Relaxed structures from a DFT study of these cases:
- bulk tetragonal (P4mm) PbZr0.5Ti0.5O3; ordered alloy, stress-free
- bulk fcc Au; stress-free
- a shorted capacitor of tetragonal (P4mm) PbZr0.5Ti0.5O3 (001) between Au(001) electrodes; 17 cation planes thick, ending in (Zr,Ti)O2, ordered alloy, fcc Au strained to fit the film, abrupt single-domain model

They can include metastable forms, forms that only their symmetry keeps from distorting, and reference structures, such as a clean host or a free molecule. Many lattices were held, and may come from another functional. Learned potentials proposed many of the starting structures, and made any amorphous part.

A periodic stack of film and electrode (20 Au, 52 O, 16 Pb, 9 Ti and 9 Zr atoms), relaxed in r2SCAN+rVV10 with its third lattice vector free:
106
Lattice="5.6398 0 0 0 5.6398 0 2.8199 -2.8199 47.0823" pbc="T T T"
O 1.364 1.456 1.546
O 4.276 1.456 1.546
O 1.364 4.184 1.546
O 4.276 4.184 1.546
Zr 2.82 0 1.841
Ti 5.64 2.82 1.897
O 5.64 2.82 3.672
O 2.82 0 3.837
Pb 5.64 0 4.172
Pb 2.82 2.82 4.172
O 1.362 1.458 5.772
O 4.278 1.458 5.772
O 1.362 4.181 5.772
O 4.278 4.181 5.772
Zr 2.82 0 6.052
Ti 5.64 2.82 6.126
O 5.64 2.82 7.897
O 2.82 0 8.057
Pb 5.64 0 8.397
Pb 2.82 2.82 8.397
O 1.362 1.458 9.994
O 4.278 1.458 9.994
O 1.362 4.181 9.994
O 4.278 4.181 9.994
Zr 2.82 0 10.271
Ti 5.64 2.82 10.349
O 5.64 2.82 12.119
O 2.82 0 12.277
Pb 5.64 0 12.617
Pb 2.82 2.82 12.617
O 1.362 1.458 14.214
O 4.278 1.458 14.214
O 1.362 4.181 14.214
O 4.278 4.181 14.214
Zr 2.82 0 14.49
Ti 5.64 2.82 14.568
O 5.64 2.82 16.338
O 2.82 0 16.496
Pb 5.64 0 16.836
Pb 2.82 2.82 16.836
O 1.362 1.458 18.433
O 4.278 1.458 18.433
O 1.362 4.181 18.433
O 4.278 4.181 18.433
Zr 2.82 0 18.71
Ti 5.64 2.82 18.787
O 5.64 2.82 20.558
O 2.82 0 20.715
Pb 5.64 0 21.054
Pb 2.82 2.82 21.054
O 1.362 1.458 22.651
O 4.278 1.458 22.651
O 1.362 4.181 22.651
O 4.278 4.181 22.651
Zr 2.82 0 22.931
Ti 5.64 2.82 23.004
O 5.64 2.82 24.775
O 2.82 0 24.935
Pb 5.64 0 25.264
Pb 2.82 2.82 25.264
O 4.277 -1.457 26.856
O 7.003 -1.457 26.856
O 4.277 1.457 26.856
O 7.003 1.457 26.856
Zr 2.82 0 27.153
Ti 5.64 2.82 27.197
O 5.64 2.82 28.964
O 2.82 0 29.171
Pb 5.64 0 29.421
Pb 2.82 2.82 29.421
O 4.287 -1.467 30.936
O 6.993 -1.467 30.936
O 4.287 1.467 30.936
O 6.993 1.467 30.936
Ti 5.64 2.82 31.318
Zr 2.82 0 31.367
Au 4.238 -1.419 33.731
Au 7.041 -1.419 33.731
Au 4.238 1.419 33.731
Au 7.041 1.419 33.731
Au 2.82 0 35.83
Au 5.64 0 35.895
Au 2.82 2.82 35.895
Au 5.64 2.82 35.892
Au 4.227 -1.407 37.994
Au 7.053 -1.407 37.994
Au 4.227 1.407 37.994
Au 7.053 1.407 37.994
Au 2.82 0 40.128
Au 5.64 0 40.125
Au 2.82 2.82 40.125
Au 5.64 2.82 40.139
Au 4.228 -1.408 42.238
Au 7.052 -1.408 42.238
Au 4.228 1.408 42.238
Au 7.052 1.408 42.238
O 4.178 -1.358 44.475
O 7.102 -1.358 44.475
O 4.178 1.358 44.475
O 7.102 1.358 44.475
Zr 5.64 2.82 44.731
Ti 2.82 0 44.841
O 2.82 0 46.599
O 5.64 2.82 46.685
Pb 5.64 0 47.008
Pb 2.82 2.82 47.008
